DFT results

With r2SCAN+D3(BJ), we obtain for InBi$_{5}$S$_{2}$Se$_{2}$Te$_{5}$ in Cm an electron effective mass m* of 0.26 m₀. Calculations on K2CaCl4 in C2/m with r2SCAN+D3(BJ) yield an electron effective mass m* of 0.89 m₀. With DFT-PBEsol, we obtain for SnGe$_{2}$SiO$_{8}$ in C2/m an electron effective mass m* of 0.26 m₀. With BEEF-vdW, we obtain for Cd6SSe2Te3 in Pm an electron effective mass m* of 0.06 m₀. Calculations on Hf$_{2}$SnSSe$_{5}$ in P3m1 with vdW-DF2 yield an electron effective mass m* of 0.55 m₀. With DFT-PBEsol, we obtain for SrMg$_{2}$AsP in P3m1 (superlattice, 1/1 stacking) an electron effective mass m* of 0.37 m₀. With DFT-PBEsol, we obtain for CdIn$_{2}$SnO$_{6}$ in R3 an electron effective mass m* of 0.16 m₀. With rMS-RPBEl, we obtain for YSc$_{2}$In$_{2}$N$_{5}$ in Cm an electron effective mass m* of 0.46 m₀. Calculations on RbNaSc$_{2}$S$_{4}$ in P-6m2 with DFT-r2SCAN yield an electron effective mass m* of 0.71 m₀. Calculations on AgAlGeSe$_{4}$ in I-4 with r2SCAN+D3(BJ) yield an electron effective mass m* of 0.22 m₀. Calculations on ScInAl2N4 in P2/m with AK13 (remark: doubtful) yield an electron effective mass m* of 0.71 m₀. Calculations on Be$_{2}$Zn$_{3}$STe$_{4}$ in R3m with DFT-r2SCAN yield an electron effective mass m* of 0.23 m₀. Calculations on LaY$_{3}$Ag$_{4}$Te$_{8}$ in P1 with HISS yield an electron effective mass m* of 0.53 m₀. With DFT-PBEsol, we obtain for Cs$_{2}$BaCaZnSe$_{4}$ in Cm an electron effective mass m* of 0.29 m₀. Calculations on BiSnSbTe4 in R3m with r2SCAN+rVV10 yield an electron effective mass m* of 0.17 m₀. With MS-PBEl, we obtain for Be$_{2}$Mg$_{2}$STe$_{3}$ in Pmm2 an electron effective mass m* of 0.38 m₀. With vdW-DF3-opt1, we obtain for AgHgBiF$_{6}$ in P3 an electron effective mass m* of 2.15 m₀. With DFT-PBEsol, we obtain for MgHgSi$_{2}$As$_{4}$ in I-4 an electron effective mass m* of 0.07 m₀. Calculations on Mg$_{4}$ZnS$_{4}$Te in Imm2 with DFT-HSE06 yield an electron effective mass m* of 0.26 m₀. With SCAN, we obtain for BaAl$_{2}$Ge$_{2}$O$_{8}$ in P-3 an electron effective mass m* of 0.45 m₀. With BLYP, we obtain for ScZnAsO in R-3m an electron effective mass m* of 1.08 m₀. With DFT-PBEsol, we obtain for In$_{3}$Al$_{2}$P$_{4}$Sb in Imm2 an electron effective mass m* of 0.11 m₀. Calculations on gallium vanadate in I-4 with DFT (LDA) yield an electron effective mass m* of 2.60 m₀. With MS-B86bl, we obtain for InAl$_{4}$Sb$_{2}$P$_{3}$ in Cm an electron effective mass m* of 0.36 m₀. Calculations on Cs$_{3}$NaAu$_{2}$AsP in Pm with DFT-PBEsol (remark: doubtful: it relaxed to a cell whose proportions differ from the given one's by over 8%) yield an electron effective mass m* of 0.43 m₀. Calculations on Ba$_{2}$LuO$_{3}$F in P4/nmm with DFT-HSE06 yield an electron effective mass m* of 0.67 m₀. With mTASK, we obtain for Sr₆Sb₂AsBr₃ in C2/m (remark: doubtful) an electron effective mass m* of 0.46 m₀. With DFT-r2SCAN, we obtain for SrZnWO5 in C2/c (remark: doubtful) an electron effective mass m* of 1.23 m₀. With DFT-PBEsol, we obtain for Na$_{5}$LiCl$_{3}$Br$_{3}$ in P1 an electron effective mass m* of 0.44 m₀. Calculations on LuTiNO2 in I212121 with DFT-r2SCAN yield an electron effective mass m* of 0.77 m₀. With DFT-HSE06, we obtain for Sr2CrO2Cl2 in I4/mmm (remark: not the ground state; doubtful) an electron effective mass m* of 0.55 m₀. Calculations on GaAl3SbAs3 in R3m with DFT-PBEsol yield an electron effective mass m* of 0.31 m₀.